crystal & case & functional & remark & reaction energy with the products still adsorbed, referenced to the separated reactants [eV] \\
\hline
clean copper (111) surface & reaction [C2H3O2]* + HfCp(OMe)3 → OMe* + [C2H3O2]Hf(C5H5)(OMe)2* (HfCp(OMe)3 = (cyclopentadienyl)trimethoxohafnium) at a full inhibitor layer of acetic acid (bound by AcOH → C2H3O2* + ½ H2; 6.7 per nm²), 1.48 nm² cell & optB88-vdW//r2SCAN+rVV10 & not checked against measurements; a product has no bond to the surface, and might desorb; a surface atom is drawn up, over an unknown barrier & 0.95 \\
clean tungsten (110) surface & reaction MoO2Cl2 → MoOCl2* + O* at a full inhibitor layer of aniline (bound by aniline → C6H6N* + ½ H2; 2.7 per nm²), 1.48 nm² cell & optB88-vdW//r2SCAN+rVV10 & not checked against measurements; other bonds change too & -2.66 \\